{"formula": "tetragonal Sc4Pt5In", "sg": "P4/mmm, tetragonal", "xc": "r2SCAN", "K_0 [GPa]": 148}
{"formula": "WP4O12", "sg": "C2/c", "xc": "r²SCAN+U shifted to the HSE06 gap", "n(0)": 1.68, "electronic part of the relative permittivity (ε_el)": 2.83, "n(589 nm)": 1.71, "static electronic birefringence": 0.047, "optical anisotropy Δn (589 nm)": 0.064, "direct-transition absorption onset at α = 1 × 10⁴ cm⁻¹ [eV]": 3.67}
{"formula": "tetragonal La2PtCu3Ga4", "sg": "P-4m2, tetragonal", "xc": "r2SCAN", "Bader volume averaged over La sites [Å³]": 21.7, "Bader volume averaged over Pt sites [Å³]": 23.9, "Bader volume averaged over Cu sites [Å³]": 16.6, "Bader volume averaged over Ga sites [Å³]": 17.2}
{"formula": "monoclinic K2AgPu3O12", "sg": "C2/m, monoclinic", "xc": "r²SCAN shifted to the HSE06 gap", "n(0)": 2.29, "electronic part of the relative permittivity (ε_el)": 5.25, "n(589 nm)": 2.61, "static electronic birefringence": 0.141, "optical anisotropy Δn (589 nm)": 0.420, "direct-transition absorption onset at α = 1 × 10⁴ cm⁻¹ [eV]": 2.12}
{"formula": "triclinic PbSi7P10", "sg": "P1, triclinic", "xc": "r2SCAN", "theoretical bandgap energy [eV]": 1.4}
{"formula": "monoclinic CsPdP2O7", "sg": "C2, monoclinic", "xc": "r²SCAN shifted to the HSE06 gap", "theoretical blueshift of the absorption onset from the bandgap [eV]": 0.06, "direct-transition absorption onset at α = 10 × 10⁴ cm⁻¹ [eV]": 2.55, "direct-transition absorption coefficient α(589 nm) [per μm]": 0.00, "maximum theoretical PV efficiency for a 0.5-micrometer-thick absorber (direct absorption only) [%]": 8.0}
{"formula": "Cs2UCl4F2", "sg": "P-1", "xc": "r²SCAN+U", "depth of the other spin channel's band edge below the valence band maximum [eV]": 1.82, "CBM offset between the two spin channels [eV]": 0.66}
{"formula": "FeRh8", "sg": "I4/mmm", "xc": "r2SCAN", "bandwidth of hyperbolic dispersion [eV]": 0.00, "mean imaginary part of the interband dielectric function from 800 to 2500 nm": 107}